CaGe2 in contact with Si(111) by r2SCAN with HSE06 band edges → n-SBH 0.200 eV, p-SBH 0.919 eV
film of Hf3Si2(100) on cubic ZnS(110) by r2SCAN+rVV10 with HSE06 band edges (remark: this method failed a lab check: a barrier's change between two metals on one substrate) → n-SBH 1.35 eV, p-SBH 2.05 eV
film of Ti5Al2C3(0001) on 4H SiC(0001)A by r2SCAN+rVV10 with HSE06 band edges (remark: this method failed a lab check: a barrier's change between two metals on one substrate) → n-SBH 1.73 eV, p-SBH 1.41 eV
Al in contact with AlP(001) by r2SCAN with HSE06 band edges (remark: this method failed a lab check: a barrier's change between two contacts on one III–V crystal; this method failed a lab check: a barrier's change between two nitrides or other such compounds on Si or Ge) → n-SBH 0.704 eV, p-SBH 1.55 eV
P63/mmc Nb2GaC(0001) on Fm-3m ZrO2(111) by r2SCAN+rVV10 with HSE06 band edges (remark: this method failed a lab check: a barrier's change between two metals on one substrate) → n-SBH 1.03 eV, p-SBH 3.97 eV
Cu(111) on LiTaO3(10−10) (lithium niobate structure) by r2SCAN+rVV10 with HSE06 band edges → n-SBH 1.45 eV
P6/mmm ScB2(0001) on P63mc GaN(10-10), fit 2 by r2SCAN+rVV10 with HSE06 band edges (remark: this method failed a lab check: a barrier's change between two metals on one substrate) → n-SBH 0.602 eV, p-SBH 2.60 eV
film of Fe(110) on MgAl2O4(110) by r2SCAN+rVV10 with HSE06 band edges (remark: this method failed a lab check: a barrier's change between two metals on one substrate) → n-SBH 3.02 eV, p-SBH 4.25 eV
P63/m Ti3Se4(10-10) on Fm-3m CaO(100) by r2SCAN+rVV10 with HSE06 band edges (remark: this method failed a lab check: a barrier's change between two metals on one substrate) → n-SBH 1.27 eV, p-SBH 4.04 eV
film of tetragonal YSi2(001) on SrTiO3(100) by r2SCAN+rVV10 with HSE06 band edges (remark: this method failed a lab check: a barrier's change between two metals on one substrate) → n-SBH 0.425 eV, p-SBH 2.91 eV
film of V2AlC(0001) on hexagonal MoTe2(0001) by r2SCAN+rVV10 with HSE06 band edges (remark: this method failed a lab check: a barrier's change between two metals on one substrate) → n-SBH 0.398 eV, p-SBH 0.811 eV
I-4 Ni3P(110) on Fm-3m MgO(100) by r2SCAN+rVV10 with HSE06 band edges (remark: this method failed a lab check: a barrier's change between two metals on one substrate) → n-SBH 3.02 eV, p-SBH 3.68 eV
Na on ZnTe(001) by r2SCAN with HSE06 band edges (remark: this method failed a lab check: a barrier's change between two contacts on one III–V crystal; this method failed a lab check: a barrier's change between two nitrides or other such compounds on Si or Ge) → n-SBH 0.268 eV, p-SBH 1.69 eV
film of Au(111) on PbF2(111), fit 3 by r2SCAN+rVV10 with HSE06 band edges (remark: this method failed a lab check: a barrier's change between two metals on one substrate) → n-SBH 3.00 eV, p-SBH 2.43 eV
film of Al(111) on MgCl2(0001) by r2SCAN+rVV10 with HSE06 band edges (remark: this method failed a lab check: a barrier's change between two metals on one substrate) → n-SBH 1.89 eV, p-SBH 5.12 eV
film of TiSi2(001) [Fddd] on BaSnO3(110), fit 2 by r2SCAN+rVV10 with HSE06 band edges (remark: this method failed a lab check: a barrier's change between two metals on one substrate) → n-SBH -0.350 eV, p-SBH 2.93 eV
film of Zr2Si(001) on AgGaTe2(101) by r2SCAN+rVV10 with HSE06 band edges (remark: this method failed a lab check: a barrier's change between two metals on one substrate) → n-SBH 0.788 eV, p-SBH 0.270 eV
film of Fe(100) on GaAs(100), fit 2 by r2SCAN+rVV10 with HSE06 band edges (remark: this method failed a lab check: a barrier's change between two metals on one substrate) → n-SBH 0.831 eV, p-SBH 0.474 eV; vs experiment: Fe on GaAs: Schottky barrier for electrons = 0.75 eV (n-type, C-V), Schottky barrier for holes = 0.6 eV (p-type, I-V)
Rh(001)/ZrO2(001) (baddeleyite structure) by r2SCAN+rVV10 with HSE06 band edges → n-SBH 1.76 eV
Fm-3m Au(111) on Fd-3m ZnRh2O4(111) by r2SCAN+rVV10 with HSE06 band edges (remark: this method failed a lab check: a barrier's change between two metals on one substrate) → n-SBH 1.78 eV, p-SBH 1.15 eV
VSi2 in contact with Ge(110) by r2SCAN with HSE06 band edges (remark: this method failed a lab check: a barrier's change between two nitrides or other such compounds on Si or Ge) → n-SBH 0.620 eV, p-SBH 0.0327 eV
film of WC(10-10) on tetragonal GeO2(100) by r2SCAN+rVV10 with HSE06 band edges (remark: this method failed a lab check: a barrier's change between two metals on one substrate) → n-SBH 1.46 eV, p-SBH 2.29 eV
Pm-3m ThRh3(110) on Fm-3m CaS(100), fit 2 by r2SCAN+rVV10 with HSE06 band edges (remark: this method failed a lab check: a barrier's change between two metals on one substrate) → n-SBH 1.03 eV, p-SBH 2.36 eV
amorphous Si0.8Sc0.2O1.9 on 4H-SiC by r2SCAN with hybrid band edges (remark: a learned potential made the glass; this method failed a lab check: barrier for electrons) → conduction-band offset ΔEc (insulator minus the semiconductor) 2.89 eV
film of In(101) on tetragonal GeO2(100) by r2SCAN+rVV10 with HSE06 band edges (remark: this method failed a lab check: a barrier's change between two metals on one substrate) → n-SBH -0.342 eV, p-SBH 4.09 eV
film of Au(111) on HgF2(111) by r2SCAN+rVV10 with HSE06 band edges (remark: this method failed a lab check: a barrier's change between two metals on one substrate) → n-SBH 0.0642 eV, p-SBH 2.42 eV
Ta(110)/Zr-terminated SrZrO3(010) (orthorhombic perovskite structure) by r2SCAN+rVV10 with HSE06 band edges → n-SBH 1.53 eV
film of TaC(100) on SrSe(100), fit 2 by r2SCAN+rVV10 with HSE06 band edges (remark: this method failed a lab check: a barrier's change between two metals on one substrate) → n-SBH 0.920 eV, p-SBH 2.02 eV
film of TaSb2(001) on AlN(10-10), fit 2 by r2SCAN+rVV10 with HSE06 band edges (remark: this method failed a lab check: a barrier's change between two metals on one substrate) → n-SBH 2.15 eV, p-SBH 3.49 eV
P42/mnm IrO2(110) on P63/mmc BN(0001) by r2SCAN+rVV10 with HSE06 band edges (remark: this method failed a lab check: a barrier's change between two metals on one substrate) → n-SBH 4.47 eV, p-SBH 1.05 eV
film of TaSb2(20-1) on Zn2SnO4(010) [spinel (110)] by r2SCAN+rVV10 with HSE06 band edges (remark: this method failed a lab check: a barrier's change between two metals on one substrate) → n-SBH 0.0230 eV, p-SBH 2.79 eV
film of Hf5Te4(110) on Na2O(110) by r2SCAN+rVV10 with HSE06 band edges (remark: this method failed a lab check: a barrier's change between two metals on one substrate) → n-SBH 0.265 eV, p-SBH 3.33 eV